According to GGA-PBEsol, Ni2LuLa2 [Cmmm] (remark: without LO-TO splitting) has a highest phonon wavenumber at q = 0 (without LO–TO splitting) of 169 cm-1. According to MACE-MPA-0 (machine-learned potential), AuBa2P [R3m] has a ΘD (elastic) of 125.3 K.